Ca5Sb3 [P63/mcm, #193] | r²SCAN+rVV10 | Δa/a0 in percent at a ΔV/V0 of 1%: 0.22 | percentage lattice strain Δc/c at 1% volume dilatation: 0.55
Ag2GeF6 [P21/c, #14], valence-band holes | r²SCAN with spin–orbit coupling (remark: The holes are so heavy that they may hop rather than move in bands, which the calculation assumes) | S (600 K, doping 1e+18 cm⁻³): 861 uV/K | S (600 K, doping 1e+19 cm⁻³): 663 uV/K | S (600 K, doping 1e+20 cm⁻³): 465 uV/K | S (600 K, doping 1e+21 cm⁻³): 266 uV/K
InGaSeS2 [Cmc21, #36], T = 600 K | r²SCAN+rVV10 | lattice contribution to the thermal conductivity: 2.2 W/m·K | monoisotopic lattice thermal conductivity: 2.2 W/m·K | lattice thermal conductivity at a grain size of 100 nm: 1.5 W/m·K | thermal diffusivity α (lattice only): 1.3 mm²/s | isochoric heat capacity Cv: 1.74 MJ/(m³ K) | specific-heat-weighted anharmonic phonon linewidth in percent of frequency: 4.4
Au7P10I [P-31m, #162], T = 600 K | DFT (r2SCAN) | cubic anharmonic force as a percentage of the harmonic force at classical thermal displacements: 23 | four-phonon percentage of the total scattering rate of heat-carrying phonons: 36 | percentage of κ_lat carried by phonon coherences: 10
NbCu2 [P6/mmm, #191] | DFT (r2SCAN) | ħω_p: 4.8 eV | RMS Fermi speed: 0.69 ×10⁶ m/s | D(EF) including both spins: 0.25 per eV per atom | electron-phonon interaction constant λel-ph: 0.19 | electron-phonon coupling parameter for transport: 0.22 | energy below which phonons contribute 50% of the transport coupling constant λtr: 21 meV
Zn(NO3)2 [R-3, #148], conduction electrons | HSE06 with spin–orbit coupling (remark: The electrons are so heavy that they may hop rather than move in bands, which the calculation assumes) | S (900 K, doping 1e+18 cm⁻³): -866 uV/K | S (900 K, doping 1e+19 cm⁻³): -668 uV/K | S (900 K, doping 1e+20 cm⁻³): -470 uV/K | S (900 K, doping 1e+21 cm⁻³): -273 uV/K
CuGaF6 [R-3, #148], T = 600 K | DFT (r2SCAN) | cubic anharmonic force as a percentage of the harmonic force at classical thermal displacements: 27 | four-phonon percentage of the total scattering rate of heat-carrying phonons: 11 | percentage of κ_lat carried by phonon coherences: 9
ZrSiSe [P4/nmm] | HSE06 with spin–orbit coupling | intrinsic carrier concentration ni at T = 300 K: 9.8e+19 cm⁻³ | intrinsic carrier concentration ni at T = 600 K: 1.7e+20 cm⁻³ | intrinsic carrier concentration ni at T = 900 K: 2.8e+20 cm⁻³
CoB2O4 [C2/c] | r²SCAN+U | rms displacement of O along the a axis at 298 K: 0.064 Å | RMS atomic displacement (O, b axis, 298 K): 0.063 Å | √⟨u_c²⟩ of O at 298 K: 0.059 Å
PtSnSe4 [C2/m, #12], conduction electrons | r²SCAN with spin–orbit coupling (remark: The undoped crystal's own electrons and holes change the coefficient by 10 μV/K or more up to 10¹⁸ per cm³ at 600 K and up to 10¹⁹ at 900 K, and the second set's often at heavier doping and lower temperature too. Those values hang on the gap, and on giving electrons and holes the same relaxation time. r2SCAN usually makes a gap too narrow. HSE06 gives these bands a gap of 0.99 eV) | maximum PF/τ at 300 K: 28 ×10¹⁰ W/(m K² s) | maximum PF/τ at 600 K: 63 ×10¹⁰ W/(m K² s) | maximum PF/τ at 900 K: 79 ×10¹⁰ W/(m K² s)
ZnTeO3 [Pbca, #61] | DFT (r2SCAN) | rms displacement of O along the a axis at 298 K: 0.101 Å | RMS atomic displacement (O, b axis, 298 K): 0.104 Å | √⟨u_c²⟩ of O at 298 K: 0.127 Å
BaCdGe [P63/mmc], holes | r²SCAN with spin–orbit coupling (remark: The undoped crystal's own electrons and holes change the coefficient by 10 μV/K or more up to 10²⁰ per cm³ at 300 K, up to 10²⁰ at 600 K and up to 10²⁰ at 900 K, and the second set's often at heavier doping and lower temperature too. Those values, of which some even have their sign reversed, hang on the overlap, and on giving electrons and holes the same relaxation time. r2SCAN can close a real gap. HSE06 gives these bands no gap) | S (600 K, doping 1e+18 cm⁻³): -4 uV/K | S (600 K, doping 1e+19 cm⁻³): -2 uV/K | S (600 K, doping 1e+20 cm⁻³): 15 uV/K | S (600 K, doping 1e+21 cm⁻³): 33 uV/K